[HISS] N_O in a-InGaZnO4, O site, first coordination shell in the undefected structure: 2 Ga (1.84, 1.88 Å) + 1 Zn (2.03 Å) (remark: a learned potential made the glass; not checked against measurements, and a related check on crystals missed; a single hole may be bound too weakly; one site in one model): (+1/0) defect level below the bottom of the conduction band = 1.46 eV, (0/−1) defect level below the bottom of the conduction band = 1.16 eV, (+1/0) defect level above the top of the valence band = 1.99 eV, (0/−1) defect level above the top of the valence band = 2.29 eV